First-principles data

the hydrogen interstitial (H_i) in the vicinity of the Si(001)–SiO<sub>2</sub> interface (structural model 2) (7.3 Å into the Si from interface 1, bonded to 2 Si at charge +1, bonded to 1 Si at charge -1) was studied in HISS (remark: one site in one model; its depth differs with its charge; the same calculation in HSE06 missed its lab check), where its defect level (+1/-1) above E<sub>V</sub> of silicon equals 1.07 eV.